Computed values

Q: What does PET-OMat-S (machine-learned potential) give for NiAlH6 [#148]?
A: The C44 is 39.87 GPa, the Voigt-Reuss-Hill Poisson ratio ν_VRH is 0.097, the aggregate compressional wave velocity VP is 6.011 km/s, the transverse wave speed cT in a polycrystalline solid is 4.015 km/s and the θD from elastic constants is 653.0 K.